Compound & Symmetry & Case & Functional & Remark & Result \\
\hline
NbHTe2 & R3m & - & r²SCAN+rVV10 & - & effective density of valence states at 300 K 6.7e+19 per cm³; distance to the next valence band 0.17 eV \\
hexagonal Ti$_6$GaAs$_2$ & #189 & - & r2SCAN & metallic, and in good metals electrons carry most of the heat & bulk over shear modulus 1.82; longitudinal sound speed 6.49 km/s; transverse sound speed 3.66 km/s; mean sound speed 4.07 km/s; Debye temperature 479 K; minimum lattice thermal conductivity 1.2 W/(m K) \\
Sr2IrZn7 & P-4m2 & - & r2SCAN & - & states at the Fermi level 0.50 per eV per atom \\
orthorhombic BaIrGa$_3$ & #74 & - & r2SCAN & - & states at the Fermi level 0.27 per eV per atom \\
orthorhombic CaRu$_2$C$_2$ & #70 & - & r2SCAN & - & permittivity at 633 nm (ε1) 12; permittivity at 633 nm (ε2) 20 \\
CaAgCuF6 & P-1 & - & r²SCAN+U & - & quadrupole coupling size (Cu) 112 MHz; highest NQR line (Cu) 56.0 MHz \\
monoclinic PtVSe4 & Cm & - & r²SCAN+rVV10 & - & electrons per atom (filled shells, Pt 5d) 8.4; band centre from the valence band top (filled shells, Pt 5d) -4.58 eV; electrons per atom (filled shells, V 3d) 3.8; band centre from the valence band top (filled shells, V 3d) -2.09 eV; electrons per atom (filled shells, Se 4p) 4.3; band centre from the valence band top (filled shells, Se 4p) -3.32 eV \\
tetragonal Ba$_3$Au$_2$Zn & #123 & - & r2SCAN & - & absorption of a small sphere in water (400 to 700 nm) 41 μm²/μm³; absorption of a small sphere in water (700 to 1350 nm) 11 μm²/μm³ \\
monoclinic Ag$_5$Au$_7$ & #12 & - & r2SCAN & - & absorption of a small sphere in water (400 to 700 nm) 37 μm²/μm³; absorption of a small sphere in water (700 to 1350 nm) 0.81 μm²/μm³ \\
trigonal Sr$_3$Pd$_2$Zn$_2$P$_4$ & #164 & - & r2SCAN & metallic, and in good metals electrons carry most of the heat & bulk over shear modulus 1.88; longitudinal sound speed 5.04 km/s; transverse sound speed 2.81 km/s; mean sound speed 3.13 km/s; Debye temperature 336 K; minimum lattice thermal conductivity 0.77 W/(m K) \\
SrIrCu & Imma & 193Ir Mössbauer spectrum & r2SCAN & - & isomer shift against Ir metal (Ir) 1.11 mm/s \\
Na3Rh(NO2)6 & R-3m & - & r2SCAN & - & hole mass (in the ab plane) 3.1 m_e; hole mass (along c) 1.9 m_e \\
tetragonal Rh$_2$ZnSn$_2$ & #127 & - & r2SCAN & - & volume 17 Å³/atom \\
monoclinic KCuMgCl$_5$ & #15 & - & r²SCAN+U+rVV10 & - & quadrupole coupling size (Cu) 97.1 MHz; highest NQR line (Cu) 48.5 MHz; field gradient Vzz (Mg) -1.23 ×10²¹ V/m²; field gradient's asymmetry (Mg) 0.33; quadrupole coupling size (Mg) 5.90 MHz; highest NQR line (Mg) 1.74 MHz \\
orthorhombic KEr$_2$CuSe$_4$ & #63 & - & r2SCAN & - & mean Bader charge (K) 0.81 e; mean Bader charge (Er) 1.90 e; mean Bader charge (Cu) 0.33 e; mean Bader charge (Se) -1.24 e \\
rhombohedral Cd$_2$P$_2$Se$_6$ & #148 & - & r²SCAN+rVV10 & - & electron mass (in the ab plane) 0.16 m_e; electron mass (along c) 0.90 m_e \\
tetragonal MnNiZn$_2$ & #139 & - & r2SCAN & - & electrons per atom (filled shells, Mn 3d) 5.8; band centre from the Fermi level (filled shells, Mn 3d) -3.19 eV; electrons per atom (filled shells, Ni 3d) 9.0; band centre from the Fermi level (filled shells, Ni 3d) -2.06 eV; electrons per atom (filled shells, Zn 3d) 10; band centre from the Fermi level (filled shells, Zn 3d) -7.73 eV \\
Cs2Sn3Br8 & C2/m & - & r²SCAN+rVV10 & - & electrons per atom (filled shells, Cs 5p) 6.0; band centre from the valence band top (filled shells, Cs 5p) -7.61 eV; electrons per atom (filled shells, Sn 5s) 1.9; band centre from the valence band top (filled shells, Sn 5s) -4.97 eV; electrons per atom (filled shells, Sn 5p) 1.5; electrons per atom (filled shells, Br 4p) 5.5 \\
Cs2NpTe3 & Cmcm & - & r²SCAN+rVV10 & - & sizes of spin moments (with spin-orbit coupling, Np) 3.48 μB \\
CaIn2Te4 & Cccm & - & HSE06 & - & theoretical least direct gap 1.82 eV; theoretical band gap with spin-orbit coupling 1.34 eV; theoretical least direct gap with spin-orbit coupling 1.72 eV \\
tetragonal Ba$_2$Ag$_2$CoO$_2$Se$_2$ & #139 & - & r2SCAN & - & nearest neighbours (Co–O) 2.08 Å; nearest neighbours (Ba–O) 2.75 Å; nearest neighbours (Ag–Se) 2.76 Å \\
rhombohedral BaNiIr$_2$ & #166 & - & HSE06 & - & theoretical band gap 0.0 eV \\
Ag6AuSn & P-6m2 & - & r2SCAN & - & mean Bader charge (Ag) 0.01 e; mean Bader charge (Au) -0.38 e; mean Bader charge (Sn) 0.30 e \\
orthorhombic Ti$_3$Zn$_2$Ga & #65 & - & r2SCAN & - & quadrupole coupling size (Ga) 28.0 MHz; highest NQR line (Ga) 14.0 MHz \\